Computed values

- Ta₂TiMo₃ in P4/mmm: r2SCAN-L volume 17 Å³ per atom
- SnPbTe2 in P4/mmm: PBEsol volume 32 Å³ per atom
- SrGaBS₄ in P4/nbm: r2SCAN volume 23 Å³ per atom
- ZnHgSe₂ in P-4m2: LDA volume 25 Å³ per atom
- Nb5C2N3 in P-6m2: HISS volume 11 Å³ per atom
- Co₃Al₂Ge₂ in Immm, +0.5% equibiaxial strain in (100): CHGNet 0.3.0 (machine-learned potential) volume 13 Å³ per atom
- IrSnTe₄ in C2/m: PBEsol volume 27 Å³ per atom
- AgCu₇ in P4/mmm: HSE12 volume 13 Å³ per atom